{"compound": "gas-phase ligand-exchange reaction TaI5 + SiCl4 → TaClI4 + SiCl3I", "method": "CCSD(T)//ωB97X-D3(BJ)", "remark": "not checked against measurements", "enthalpy of reaction at 298 K [kJ/mol]": 9.5}
{"compound": "wurtzite ZnO", "space_group": "P63mc", "system": "Ag on Zn's site, charge -1, no free-carrier scattering, 1e20 defects/cm³", "method": "HSE06 (partly with r2SCAN force constants) + T-matrix and Boltzmann transport", "remark": "the same calculation in r2SCAN missed its lab check on dopants that give free carriers", "average inverse relaxation time for phonon-defect scattering at 1.5 THz (mass term only) [ns⁻¹]": 0.47, "average inverse relaxation time for phonon-defect scattering at 2 THz (mass term only) [ns⁻¹]": 2.1, "average inverse relaxation time for phonon-defect scattering at 3 THz (mass term only) [ns⁻¹]": 22, "average inverse relaxation time for phonon-defect scattering at 4 THz (mass term only) [ns⁻¹]": 15}
{"compound": "monoclinic ZrO2", "space_group": "P21/c, #14", "system": "Ni_Zr, charge -2, spin 1, about C1 symmetry, nucleus: O with 3 Zr at 2.11 to 2.21 Å and 1 Ni at 2.21 Å, 2.21 Å from the atom with the most spin", "method": "DD-PBE0 on HSE06 geometries", "isotropic part of the ¹⁷O hyperfine tensor [MHz]": -15.4, "A_dip(¹⁷O) (A∥ = A_iso + 2A_dip) [MHz]": -3.08, "¹⁷O nuclear quadrupole coupling e²Qq/h [MHz]": -1.29, "site spin magnetisation (Voronoi-cell integration) [electrons]": 0.029}
{"compound": "amorphous Ta40W35Si25 with one Ta atom replaced by Ti", "system": "mean across local environments, one per site", "method": "r2SCAN meta-GGA", "remark": "not checked against measurements; a learned potential made the glass; only 2 sites gave a value", "E_f of the substitutional defect relative to bulk Ti and bulk Ta [eV]": -0.44}
{"compound": "tetragonal SrTiO3", "space_group": "I4/mcm", "system": "Co on Ti's site, charge -1, spin 2, about C1 symmetry, nucleus: Ti with 6 O at 1.87 to 2.04 Å, 3.88 Å from the atom with the most spin", "method": "PBEsol on HSE06 geometries", "remark": "not checked against measurements; the ground state is unsure; some of the distortion may be the host's own", "nuclear quadrupole coupling constant C_Q of ⁴⁷Ti [MHz]": -12.9}
{"compound": "free-standing (0001) film of hexagonal La2O3, space group P-3m1, 6 cation layers thick", "system": "2×2 periodicity, unpassivated, Y substituted for La at 1 per 53 Å² cell in cation layer 2 from the surface, orientation indexed to a = 3.9 Å, b = 3.9 Å, c = 6.1 Å", "method": "r2SCAN+rVV10", "remark": "not checked against measurements", "mean CN_eff(Y)": 6.7, "average Y bond length [Å]": 2.361, "average Bader charge of Y [e]": 2.21, "mean bond-vector change far from the dopant atoms [Å]": 0.01}
{"compound": "InGaZnO4 quenched into the amorphous state at 3 K ps⁻¹", "system": "In atom (bonded to 5 O at 2.02 to 2.20 Å), quenched, defect-free, sample ID 6", "method": "r2SCAN meta-GGA", "remark": "such values missed their lab check, which had only other elements; a learned potential made the glass; the sign means little, as η is near 1", "¹¹⁵In NMR quadrupolar coupling parameter C_Q [MHz]": 85, "EFG tensor asymmetry": 0.90}
{"compound": "non-crystalline Si2N2O with functional groups at areal densities of 1.7 nm⁻² (NH2), 3.4 nm⁻² (OH) and 3.4 nm⁻² (NH)", "system": "etch step (*NH)2(*O)Si(OH) + HF(g) + HF(g) → (*NH)2SiF(OH) + *OH + HF(g) (HF breaking the Si-O back bond, with a second HF as the proton's relay), at the silicon atom that originally has 1.62 and 1.66 Å Si-O bonds and 1.70 and 1.73 Å Si-N bonds, losing the 1.66 Å bond, 1.18 nm² per cell", "method": "r2SCAN+rVV10", "remark": "its edge-sharing tetrahedra may be unusually reactive; one patch of a glass that a learned potential made; one site of one small amorphous model; the surface is metastable, as it has a lower form", "vacuum-referenced energy of the slab's highest occupied state after reaction and desorption of any volatile product [eV]": -6.08, "E_LUMO of the reacted slab (E_vac = 0, any gas product removed) [eV]": -1.61, "outward dipole difference per cell, μ_final − μ_initial, between the surfaces after and before the step, with any gaseous product desorbed [e Å]": -0.33}
{"compound": "added Hf atom in a-Ru80P20", "system": "largest interstitial voids as initial sites, relaxed, arithmetic mean over sites", "method": "RPBE on r2SCAN geometries", "remark": "the same calculation in r2SCAN missed its lab check; a learned potential made the glass; other atoms move most in some hops; single hops understate the barrier to diffusion", "activation energy of the lowest-barrier elementary jump [eV]": 1.84}
{"compound": "ordered Ga0.5Al0.5Sb", "space_group": "P-4m2, #115", "system": "Ba_Ga, ordered compound, μ_i set to the pure elements", "method": "rev-vdW-DF2 with HSE06 band edges", "remark": "not converged with the cell's size; not checked against measurements", "defect formation energy E^f for a mid-gap Fermi level [eV]": 0.59, "favored charge state for the Fermi level at the gap center [e]": -1}
{"compound": "MgAl2O4 spinel", "system": "Ag_i", "method": "DD-RSH-CAM", "remark": "a lower state may be missing; the carriers may be the host's own; a charge may not be stable; a further charge may be stable; this method missed its lab check", "maximum stable charge state, q_max [e]": 5}
{"compound": "ScAl7N8", "space_group": "Cm", "system": "interstitial Ar, an ordered alloy", "method": "r2SCAN meta-GGA", "remark": "the spin is unsure; a lower state may be missing", "number of unpaired electrons per defect of charge +1": 1, "number of unpaired electrons per defect of charge 0": 0.0, "local magnetic moment on the Ar atom in charge state +1, within its PAW sphere [Bohr magnetons]": 0.13}
{"compound": "the reaction BH3* → BH2* + H* on Ir(111) precovered with 7.8 Cl per nm²", "system": "1.03 nm² cell", "method": "rev-vdW-DF2", "remark": "this method missed its lab check on clean surfaces' barriers; the search may have missed a lower arrangement of the layer; the saddle is mainly another motion than the bond's breaking; the clean surface's value is doubtful; further bonds break past the saddle; the top lies below the separated reactants or products", "TS energy shift, covered minus clean surface, gas-referenced [eV]": 1.05}
{"compound": "TaB2", "space_group": "P6/mmm", "system": "Be migration by the vacancy mechanism, on Ta's site, paired with a vacancy of Ta", "method": "r2SCAN meta-GGA", "remark": "not checked against measurements; the ideal crystal is unstable in this method; activation energies built on it missed their lab check", "migration energy in the (001) plane [eV]": 5.40, "highest saddle-point energy for solute jumps, relative to the most stable solute–vacancy pair [eV]": 5.40}
{"compound": "CH2C(CH)CH2* on Al/Ru-terminated RuAl(110)", "method": "rev-vdW-DF2", "smallest bond length between C of the adsorbate and Ru of the surface [Å]": 2.03, "smallest bond length between C of the adsorbate and Al of the surface [Å]": 2.12, "max. C-H bond length (adsorbate) [Å]": 1.11, "longest intra-adsorbate C-C bond length [Å]": 1.51}
{"compound": "gaseous Ni(OH)(dmamp)⁺", "system": "doublet, cation of: (1-dimethylamino-2-methyl-2-propoxo)(hydroxo)nickel", "method": "B2GP-PLYP-D3(BJ)//ωB97X-D3(BJ)", "remark": "spin-contaminated", "ΔE_el(doublet → quartet) [eV]": 0.23}
{"compound": "gallium zinc oxide (amorphous, 1 Ga per 2 Zn)", "system": "O atom (bonded to 4 Zn; 2.63 Å from the defect) at an O vacancy holding two H (charge 0; as two H on metals; the missing O was bonded to 1 Ga and 3 Zn; nearest metals Ga at 1.7 Å, Zn at 2.2 Å, Zn at 2.4 Å, Zn at 2.5 Å and Zn at 3.3 Å)", "method": "r2SCAN meta-GGA", "remark": "such values missed their lab check; a learned potential made the glass; includes a lasting rearrangement of the glass", "¹⁷O quadrupole coupling C_Q (eQV_zz/h) [MHz]": -1.32, "EFG tensor asymmetry": 0.81}
{"compound": "fluorinated monoclinic HfO2(-111), with 18.3 F per nm²", "system": "reaction Hf(hfac)3* + F* → Hf vacancy + HfF(hfac)3(g) at a top Hf atom (originally bonded to 6 F; already out on the surface, 6.3 Å from its lattice site), in a rebuilt form of the surface, 1.31 nm² cell", "method": "r2SCAN+rVV10", "remark": "not checked against measurements; crowded by its periodic images; the surface has many rebuilt forms, and lower ones may exist; the surface is metastable, as it has a lower form", "energy change on desorption of the etch product [eV]": 3.12}
{"compound": "gaseous RhO(hfac)(CO)2", "system": "hfac: hexafluoroacetylacetonate", "method": "PW6B95-D3(BJ)//ωB97X-D3(BJ)", "remark": "a species has a lower, rearranged form", "spin-state splitting (singlet minus triplet) [kJ/mol]": 12.6}
{"compound": "β-Si3N4(0001) with NH2 and NH coverages of 6.0 and 6.0 nm⁻²", "system": "band of the antisymmetric N-H stretch of NH2 bonded to Si (one mode per cell) at the reacting site after the step N-H* + Hf(NEtMe)4 → N-Hf(NEtMe)3* + HNEtMe, slab model with a cell area of 1.5 nm²", "method": "r2SCAN+rVV10", "remark": "such values missed their lab check in r2SCAN+rVV10; the product may have lower forms", "harm. freq. [cm-1]": 3569, "Morse-corrected vibrational frequency [cm-1]": 3410, "harmonic wavenumber after deuteration (H → D) [cm-1]": 2628}
{"compound": "Si", "system": "(Sn_Si–Cu_i) defect complex, total magnetic moment 0 μB for q = +1 and 1 μB for q = 0", "method": "HISS", "remark": "depends on the cell's size; such values missed their lab check", "spectral width of the emission at T = 0 K (e⁻ capture, initial q = +1) [eV]": 0.04, "emission FWHM at 0 K for hole capture in charge state 0 [eV]": 0.04}
{"compound": "NiSi2", "space_group": "Fm-3m, #225", "system": "Sc_Si, element-rich limits at μ_i = μ_i(pure element) or where a vacancy formation energy reaches zero, other compounds neglected", "method": "r2SCAN meta-GGA", "remark": "not checked against measurements", "dissolution energy of Sc from bulk Sc (Ni-rich) [eV]": -0.85, "dissolution energy of Sc from bulk Sc (Si-rich) [eV]": -0.68}
{"compound": "wurtzite GaN", "space_group": "P63mc", "system": "In on Ga's site next to a vacancy of Ga, charge -2, spin 1/2, about Cs symmetry, nucleus: Ga with 4 N at 1.85 to 1.99 Å, 3.84 Å from the atom with the most spin, mean of 2 alike", "method": "r2SCAN on HSE06 geometries", "C_Q(⁶⁹Ga) [MHz]": -29.9, "site spin magnetisation (Voronoi-cell integration) [electrons]": -0.001}
{"compound": "[Zn(CH2N5)2(OH)(H2O)]− in water", "system": "distorted tetrahedral, singlet, ligand bound by 2 ring N; ligand, in any protonation state: 5-aminotetrazolate", "method": "B3LYP-D4/C-PCM with no outer waters", "d(O–H) of the most positively charged hydrogen [Å]": 0.971, "ZPE correction [kJ/mol]": 376.3, "CN_Zn": 4}
{"compound": "hexagonal La2O3", "space_group": "P-3m1", "system": "Sr on La's site next to a vacancy of O, charge 0, spin 1/2, on the O site with 6 La at a mean 2.73 Å, about Cs symmetry, nucleus: La with 7 O at 2.35 to 2.73 Å, 3.82 Å from the atom with the most spin, mean of 2 alike", "method": "HSE06 hybrid DFT", "remark": "the isotropic part lacks core polarization", "smallest-magnitude principal value of the HFC tensor A(¹³⁹La) [MHz]": 10.8, "¹³⁹La A-tensor principal component (intermediate in magnitude) [MHz]": 10.9, "lanthanum-139 principal hyperfine constant A_zz (largest in magnitude) [MHz]": 11.4}
{"compound": "gallium zinc oxide (amorphous, 1 Ga per 1 Zn)", "system": "O atom (neighbours Ga at 1.84 Å (which has 4 O), Ga at 1.90 Å (4 O), Ga at 1.91 Å (4 O); 2.87 Å from the defect) at an O vacancy holding one H (charge +1; as H on metal; the missing O was bonded to 1 Ga and 2 Zn; nearest metals Zn at 1.6 Å, Zn at 1.9 Å, Ga at 2.8 Å, Ga at 3.2 Å and Ga at 3.4 Å)", "method": "LAK ΔSCF on r2SCAN geometries", "remark": "not checked against measurements; a learned potential made the glass; includes a lasting rearrangement of the glass; without the cell's charged background, about 0.2 eV higher per unit of positive charge", "O 1s BE shift vs. mean O BE of the defect-free film [eV]": 0.65}
{"compound": "BN", "space_group": "P63/mmc, #194", "system": "layered hexagonal, shear on the (0001) plane toward [1-100], all other stress components held at zero", "method": "r2SCAN+rVV10", "bond distance r_B–N (bond with the largest elongation, shear strain 0%) [Å]": 1.443, "bond distance r_B–N (bond with the largest elongation, shear strain 1.4%) [Å]": 1.443, "bond distance r_B–N (bond with the largest elongation, shear strain 3.5%) [Å]": 1.443, "bond distance r_B–N (bond with the largest elongation, shear strain 5.2%) [Å]": 1.443, "bond distance r_B–N (bond with the largest elongation, shear strain 6.1%) [Å]": 1.443, "bond distance r_B–N (bond with the largest elongation, shear strain 7%) [Å]": 1.443}
{"compound": "amorphous oxide with a metal composition of In:Ga:Zn = 3:1:1", "system": "In atom (bonded to 6 O; 3.04 Å from the defect) at interstitial H (charge -1; as a hydroxyl; nearest metals In at 2.6 Å, Zn at 2.8 Å, In at 2.8 Å, In at 2.9 Å and In at 3.0 Å)", "method": "HSE06 on r2SCAN geometries", "remark": "such values missed their lab check, which had only other elements; a learned potential made the glass; it may ionize in a larger cell; metals trap two of the electrons, and in HSE06 such forms are almost never as stable as charge +1; includes a lasting rearrangement of the glass; the sign means little, as η is near 1", "¹¹⁵In NMR quadrupolar coupling parameter C_Q [MHz]": -136}
{"compound": "gas-phase ligand exchange SiH(N(CH3)2)3 + Al(CH3)3 → SiH(CH3)(N(CH3)2)2 + Al(N(CH3)2)(CH3)2", "method": "PW6B95-D3(BJ)//ωB97X-D3(BJ)", "remark": "not checked against measurements; a lower saddle may exist", "Δ‡H at 298 K (singlet PES, referenced to separated reactants) [kJ/mol]": 23.7}
{"compound": "the aqueous oxidation of the Si-H bond of SiH(GeH3)(OH)-H (a cluster model of SiGe) by H2O2", "system": "3 further explicit waters, etchant at 1 mol/L, multistep oxidation", "method": "LC-ωPBE-D3(BJ)/SMD//B3LYP-D4", "remark": "this method missed its lab check", "Gibbs free energy of activation ΔG‡ at 25 °C for the greatest climb from the reactants or any previously reached minimum [kJ/mol]": 144.9, "log10 of the pseudo-first-order Eyring rate constant per bond in s⁻¹ at 25 °C and 1 mol/L etchant": -12.6}
{"compound": "diffusion of the interstitial N in bulk θ-CuAl2", "method": "RPBE+D4", "remark": "the same calculation in r2SCAN missed its lab check", "E_m [eV]": 1.60}
{"compound": "gas-phase addition Mo((CH3)3CN)2Cl2 + CH3OH → Mo((CH3)3CNH)((CH3)3CN)(CH3O)Cl2", "method": "transition-state theory with Eckart tunneling on r2SCAN-D4//ωB97X-D3(BJ)", "remark": "not checked against measurements; may be far slower at low pressure", "log10(k_∞/cm³ molecule⁻¹ s⁻¹) at 100 °C": -18.8, "log10(k_∞/cm³ molecule⁻¹ s⁻¹) at 200 °C": -18.1, "log10(k_∞/cm³ molecule⁻¹ s⁻¹) at 300 °C": -17.6, "log10(k_∞/cm³ molecule⁻¹ s⁻¹) at 400 °C": -17.2}